Calculated properties

## Zn6GaAl12 (R-3)
DFT (r2SCAN) results
reflectance at 450 nm: 88 %
reflectance at 550 nm: 86 %
reflectance at 633 nm: 82 %
reflectance at 650 nm: 81 %

## Pd5TlTe (P4/mmm)
DFT (r2SCAN) results
reflectance at 450 nm: 57 %
reflectance at 550 nm: 63 %
reflectance at 633 nm: 66 %
reflectance at 650 nm: 67 %

## MgCuGa (P-62m)
DFT (r2SCAN) results
reflectance at 450 nm: 74 %
reflectance at 550 nm: 68 %
reflectance at 633 nm: 62 %
reflectance at 650 nm: 63 %

## Ti5Ir4Ga (P4/mmm)
DFT (r2SCAN) results
reflectance at 450 nm: 51 %
reflectance at 550 nm: 46 %
reflectance at 633 nm: 46 %
reflectance at 650 nm: 47 %

## HfGa2Al (I4/mmm)
DFT (r2SCAN) results
reflectance at 450 nm: 62 %
reflectance at 550 nm: 53 %
reflectance at 633 nm: 48 %
reflectance at 650 nm: 48 %

## FrPdTe (C2/m)
r²SCAN+rVV10 results
reflectance at 450 nm: 23 %
reflectance at 550 nm: 15 %
reflectance at 633 nm: 23 %
reflectance at 650 nm: 25 %

## Ti2W3Si4 (P2_1/c)
DFT (r2SCAN) results
reflectance at 450 nm: 44 %
reflectance at 550 nm: 47 %
reflectance at 633 nm: 52 %
reflectance at 650 nm: 53 %

## Y3Ag4Zn2 (C2/m)
DFT (r2SCAN) results
reflectance at 450 nm: 46 %
reflectance at 550 nm: 68 %
reflectance at 633 nm: 72 %
reflectance at 650 nm: 72 %

## W2Cr (Cmcm)
DFT (r2SCAN) results
reflectance at 450 nm: 58 %
reflectance at 550 nm: 57 %
reflectance at 633 nm: 58 %
reflectance at 650 nm: 58 %

## Y2RuIrZn (Imm2)
DFT (r2SCAN) results
reflectance at 450 nm: 47 %
reflectance at 550 nm: 47 %
reflectance at 633 nm: 51 %
reflectance at 650 nm: 52 %

## Nb5Ru6Ge (Immm)
DFT (r2SCAN) results
reflectance at 450 nm: 59 %
reflectance at 550 nm: 58 %
reflectance at 633 nm: 59 %
reflectance at 650 nm: 59 %

## ZnGa6Al (C2/m)
DFT (r2SCAN) results
reflectance at 450 nm: 87 %
reflectance at 550 nm: 86 %
reflectance at 633 nm: 87 %
reflectance at 650 nm: 87 %